Simulation summary

crystal & method & remark & electron barrier [eV] & hole barrier [eV] \\
\hline
film of Ag on In$_2$AsP(001) & r²SCAN with HSE06 band edges & this method failed a lab check: a barrier's change between two contacts on one III–V crystal; this method failed a lab check: a barrier's change between two nitrides or other such compounds on Si or Ge & -0.03 & 0.78 \\
ThP(100) [Fm-3m]/La$_3$TaO$_7$(001) [Cmcm] stack & r²SCAN+rVV10 with HSE06 band edges & this method failed a lab check: a barrier's change between two metals on one substrate & 1.00 & 3.93 \\